Calculated properties

Within r2SCAN meta-GGA, Ga diffusion along the coincidence interface of Rh(111) with Ti-terminated TiN(111) (matched at 16:13 surface cells, rotated by 13.9°, TiN strained by -0.4% and -0.4%) (remark: this method missed its lab check; an idealized interface; metastable, as the host can rebuild around the defect) is found to have a solute segregation energy from the preferred site in bulk rhodium (negative for binding) of -0.08 eV.